Q: What does PBE0-D3(BJ)//ωB97X-D3(BJ) give for the gas-phase electron-impact dissociative ionization e + TeCl(NiPr₂) → TeCl⁺ + NiPr₂ + 2e (remark: not checked against measurements)?
A: The 0 K thermochemical threshold energy is 10.78 eV.

Q: What does CCSD(T)//ωB97X-D3(BJ) give for the gas-phase dissociative electron attachment e⁻ + Ru(allyl)I(CO) → Ru(allyl)(CO)⁻ + I (remark: not checked against measurements; some of this molecule's thresholds have a large triples correction; a ground state's spin is unsure)?
A: The 0 K thermochemical threshold energy is 1.75 eV.

Q: What does ωB97M-V//ωB97X-D3(BJ) give for the gas-phase dissociative ionization e⁻ + P(NEtMe)2(OH) → P(NEtMe)2 + OH⁺ + 2 e⁻ (remark: not checked against measurements)?
A: The 0 K thermochemical threshold energy is 17.16 eV.

Q: What does CCSD(T)//ωB97X-D3(BJ) give for the gas-phase dissociative ionization e⁻ + ScH(NMe2)2 → Sc(NMe2)2⁺ + H + 2 e⁻ (remark: not checked against measurements)?
A: The 0 K thermochemical threshold energy is 8.59 eV.

Task: estimate the CCSD(T)//ωB97X-D3(BJ) result for the gas-phase DEA pathway from GeCl₃(NSi₂H₆) to the fragment anion NSi₂H₆⁻ and its neutral counterpart GeCl₃ (remark: not checked against measurements).
Answer: 0 K thermochemical threshold energy 0.99 eV

Task: estimate the CCSD(T)//ωB97X-D3(BJ) result for dissociative electron capture by gaseous FeCl(CO)₃ to give Fe(CO)₃⁻ and atomic chlorine (remark: not checked against measurements; some of this molecule's thresholds have a large triples correction; a ground state's spin is unsure; spin-contaminated).
Answer: 0 K thermochemical threshold energy 1.85 eV

Task: estimate the ωB97M-V//ωB97X-D3(BJ) result for the gas-phase dissociative ionization e⁻ + MgCl(SMe) → MgCl + SMe⁺ (rearranged) + 2 e⁻ (remark: not checked against measurements).
Answer: 0 K thermochemical threshold energy 11.08 eV

Task: estimate the B2GP-PLYP-D3(BJ)//ωB97X-D3(BJ) result for the gas-phase dissociative ionization e⁻ + Si(NMe2)2(NEtMe) → Si(NMe2)(NEtMe) + NMe2⁺ (rearranged) + 2 e⁻ (remark: not checked against measurements).
Answer: 0 K thermochemical threshold energy 7.74 eV

Task: estimate the B2GP-PLYP-D3(BJ)//ωB97X-D3(BJ) result for the gas-phase ion-pair formation e⁻ + ScEt2(NH2) → ScEt(NH2)⁺ (rearranged) + C2H5⁻ + e⁻ (remark: not checked against measurements).
Answer: 0 K thermochemical threshold energy 8.70 eV

Task: estimate the ωB97M-V//ωB97X-D3(BJ) result for the gas-phase dissociative ionization e⁻ + NMe2Pr → nPr + NMe2⁺ (rearranged) + 2 e⁻ (parent molecule: N,N-dimethylpropylamine).
Answer: 0 K thermochemical threshold energy 9.03 eV

Q: What does B2GP-PLYP-D3(BJ)//ωB97X-D3(BJ) give for the gas-phase dissociative ionization e⁻ + La(OH)(OiPr)2 → La(OiPr)2 + OH⁺ + 2 e⁻ (remark: not checked against measurements)?
A: The 0 K thermochemical threshold energy is 17.99 eV.

Task: estimate the PBE0-D3(BJ)//ωB97X-D3(BJ) result for the gas-phase dissociative ionization e⁻ + MnCp(CO)(SMe2) → MnCp(SMe2) + CO⁺ + 2 e⁻ (remark: not checked against measurements).
Answer: 0 K thermochemical threshold energy 15.45 eV

Q: What does ωB97M-V//ωB97X-D3(BJ) give for the gas-phase ion-pair formation e⁻ + LaH(NEtMe)2 → La(NEtMe)2⁺ (rearranged) + H⁻ + e⁻ (remark: not checked against measurements)?
A: The 0 K thermochemical threshold energy is 6.64 eV.

Task: estimate the ωB97M-V//ωB97X-D3(BJ) result for the gas-phase dissociative electron attachment e⁻ + MnCp(CO)(N2) → Mn(CO)(N2)⁻ + Cp (remark: not checked against measurements; a ground state's spin is unsure; spin-contaminated).
Answer: 0 K thermochemical threshold energy 2.83 eV

Task: estimate the r2SCAN-D4//ωB97X-D3(BJ) result for the gas-phase dissociative ionization e⁻ + Zr(SiMe3)(OMe)3 → Zr(SiMe3)(OMe)2 + OCH3⁺ (rearranged) + 2 e⁻ (remark: not checked against measurements).
Answer: 0 K thermochemical threshold energy 12.43 eV

Q: What does PBE0-D3(BJ)//ωB97X-D3(BJ) give for the gas-phase dissociative ionization e⁻ + PtF(acac) → PtF⁺ + acac + 2 e⁻ (acac: acetylacetonato) (remark: not checked against measurements; includes a large, rough spin-orbit shift; a ground state's spin is unsure)?
A: The 0 K thermochemical threshold energy is 13.68 eV.

Q: What does PBE0-D3(BJ)//ωB97X-D3(BJ) give for the gas-phase ion-pair formation e⁻ + Sb(SiMe3)Cl2 → Sb(SiMe3)Cl⁺ (rearranged) + Cl⁻ + e⁻ (remark: not checked against measurements)?
A: The 0 K thermochemical threshold energy is 7.16 eV.

Task: estimate the CCSD(T)//ωB97X-D3(BJ) result for the gas-phase dissociative electron attachment e⁻ + Se(NHMe)(NEtMe) → Se(NEtMe)⁻ + NHMe (remark: not checked against measurements).
Answer: 0 K thermochemical threshold energy 0.53 eV

Task: estimate the CCSD(T)//ωB97X-D3(BJ) result for the gas-phase reaction BCl₃(py) + e⁻ → BCl₂(py)⁻ + Cl (py: pyridine) (remark: not checked against measurements).
Answer: 0 K thermochemical threshold energy 2.81 eV

Q: What does CCSD(T)//ωB97X-D3(BJ) give for the gas-phase ion-pair formation e⁻ + Nb(NtBu)(OH) → Nb(OH)⁻ + NtBu⁺ (rearranged) + e⁻ (remark: not checked against measurements; a ground state's spin is unsure)?
A: The 0 K thermochemical threshold energy is 10.92 eV.

Q: What does CCSD(T)//ωB97X-D3(BJ) give for the gas-phase dissociative ionization e⁻ + AlCl2(OtBu) → AlCl(OtBu)⁺ (rearranged) + Cl + 2 e⁻ (remark: not checked against measurements)?
A: The 0 K thermochemical threshold energy is 12.04 eV.

Task: estimate the r2SCAN-D4//ωB97X-D3(BJ) result for the gas-phase dissociative ionization e⁻ + MoO2(NH2)(iPr-amd) → MoO(NH2)(iPr-amd)⁺ + O + 2 e⁻ (iPr-amd: N,N'-diisopropylacetamidinato) (remark: not checked against measurements).
Answer: 0 K thermochemical threshold energy 11.77 eV

Task: estimate the ωB97M-V//ωB97X-D3(BJ) result for the gas-phase dissociative ionization e⁻ + Y(NH2)(OiPr)2 → Y(NH2)(OiPr)⁺ + OiPr + 2 e⁻ (remark: not checked against measurements).
Answer: 0 K thermochemical threshold energy 10.27 eV

Q: What does PBE0-D3(BJ)//ωB97X-D3(BJ) give for the gas-phase dissociative ionization e⁻ + TaCl(NMe2) → TaCl + NMe2⁺ (rearranged) + 2 e⁻ (remark: not checked against measurements; a ground state's spin is unsure)?
A: The 0 K thermochemical threshold energy is 10.19 eV.

Q: What does r2SCAN-D4//ωB97X-D3(BJ) give for the gas-phase dissociative electron attachment e⁻ + Cu(thd)2 → Cu(thd)⁻ + thd (thd: 2,2,6,6-tetramethyl-3,5-heptanedionato) (remark: not checked against measurements)?
A: The 0 K thermochemical threshold energy is 3.01 eV.

Task: estimate the B2GP-PLYP-D3(BJ)//ωB97X-D3(BJ) result for the gas-phase dissociative ionization e⁻ + Y(NH2)(NEtMe)2 → Y(NEtMe)2 + NH2⁺ + 2 e⁻ (remark: not checked against measurements).
Answer: 0 K thermochemical threshold energy 15.24 eV

Task: estimate the ωB97M-V//ωB97X-D3(BJ) result for the gas-phase ion-pair formation e⁻ + TaCl4(Me-amd) → TaCl4⁺ + Me-amd⁻ + e⁻ (Me-amd: N,N'-dimethylacetamidinato) (remark: not checked against measurements).
Answer: 0 K thermochemical threshold energy 9.57 eV

Q: What does CCSD(T)//ωB97X-D3(BJ) give for the gas-phase dissociative electron attachment e⁻ + YCl3(SMe2) → YCl2(SMe2)⁻ (as loosely held pieces) + Cl (remark: not checked against measurements; a ground state's spin is unsure)?
A: The 0 K thermochemical threshold energy is 4.71 eV.

Q: What does B2GP-PLYP-D3(BJ)//ωB97X-D3(BJ) give for the gas-phase dissociative electron attachment e⁻ + PMe2(NEtMe) → PMe(NEtMe)⁻ + CH3 (remark: not checked against measurements)?
A: The 0 K thermochemical threshold energy is 2.43 eV.

Task: estimate the ωB97M-V//ωB97X-D3(BJ) result for the gas-phase ion-pair formation e⁻ + GaH(NMe2)2 → GaH(NMe2)⁻ + NMe2⁺ (rearranged) + e⁻ (remark: not checked against measurements).
Answer: 0 K thermochemical threshold energy 7.58 eV

Task: estimate the r2SCAN-D4//ωB97X-D3(BJ) result for the gas-phase dissociative ionization e⁻ + Ni(OH)(dmamp) → Ni(OH) + dmamp⁺ (rearranged) + 2 e⁻ (dmamp: 1-dimethylamino-2-methyl-2-propoxo) (remark: not checked against measurements).
Answer: 0 K thermochemical threshold energy 9.48 eV

Task: estimate the PBE0-D3(BJ)//ωB97X-D3(BJ) result for the gas-phase dissociative ionization e⁻ + CrCp(CO)(NO) → CrCp(CO)⁺ + NO + 2 e⁻ (remark: not checked against measurements).
Answer: 0 K thermochemical threshold energy 8.81 eV